ScIrCoIn (F-43m), neutral Sc antisite on the In site, 32-atom cell by HISS (remark: doubtful) => density of states within about 0.4 eV of the Fermi energy 0.186 states/eV per atom
SrMoNiP2 (I-4m2), (100)-oriented surface, 3.9 Å film by r2SCAN => ionization potential (IP) 4.00 eV
Zr2TiC (P-6m2) by r²SCAN+SOC (remark: doubtful: the average over energy may be far from the value at the Fermi level itself, and can even change the other way) => density of states within about 0.4 eV of the Fermi energy 0.764 states/eV per atom
Cd3ZnS3Te (P3m1), (11-20)-oriented surface, 10.3 Å film by OFR2 (remark: doubtful: it includes the strain energy of another functional's geometry) => surface energy γ 0.23 J/m2